ordered BeZnSe0.5S0.5Te (P3m1)
functional: GLLB-SC
hole mass (harmonic mean over directions): 0.326 m_e

VFe (Pm-3m)
functional: r2SCAN
remark: doubtful
elastic constant C12: 48.87 GPa
elastic constant C44: 101.2 GPa
largest spin moment on one atom: 2.367 μB
Poisson's ratio (Hill average): 0.162
longitudinal speed of sound in a polycrystal: 5.954 km/s
transverse speed of sound in a polycrystal: 3.781 km/s
measured: ordered moment = 0.91 μB (for Fe, ordered alloy, average Fe moment)

BAlAsSb (P3m1)
functional: PBE
remark: without LO-TO splitting
highest zone-center phonon: 576 cm⁻¹

ordered Sn0.2Si0.8C (I-4m2), -1.5% (100) biaxial strain
functional: LDA
remark: doubtful
hole mass (harmonic mean over directions): 0.559 m_e